- LaNiSi (space group No. 109), -1.5% (001) biaxial strain: PBEsol volume 19.4 Å³/atom
- IrSi4Ta3 (space group No. 6): r²SCAN volume 15.1 Å³/atom